First-principles data

r²SCAN predicts that an O atom (bonded to 1 In and 3 Zn; to 3 Zn without the defect; 3.25 Å from the defect) at interstitial H (charge -1; as a hydroxyl; nearest metals Zn at 2.4 Å, Ga at 2.6 Å, In at 2.6 Å, In at 2.7 Å and Ga at 2.9 Å) in a-InGaZnO4 at a low density of 5.24 g/cm³ (remark: such values missed their lab check; a learned potential made the glass; metals trap two of the electrons, and in HSE06 such forms are almost never as stable as charge +1) has a ¹⁷O C_Q of 1.17 MHz and an EFG tensor asymmetry of 0.78.